First-principles data

Al11Mn4 (#2), element: Al
functional: r²SCAN
principal component of the electric field gradient at the aluminum nucleus: -5.19 10²¹ V/m²
aluminum quadrupole asymmetry parameter: 0.14
NQCC of ²⁷Al: 18.39 MHz
highest zero-field quadrupole transition frequency of aluminum-27: 5.49 MHz